Simulation summary

Si2O(SO4)3 (Ia-3)
functional: r²SCAN
density: 2.04 g/cm³
cohesive energy: 4.81 eV/atom

cubic CMn3Pt (Pm-3m)
functional: r²SCAN
density: 9.69 g/cm³
cohesive energy: 4.94 eV/atom
states at Fermi level: 0.382 per eV per atom

Cr2O3 (Pbcn)
functional: r²SCAN+U
density: 5.36 g/cm³
energy above competing phases: 50 meV/atom
observed: Cr2O3 (R-3c): density = 5.23 g/cm³

monoclinic K4S3Zn (Cm)
functional: r²SCAN
density: 2.16 g/cm³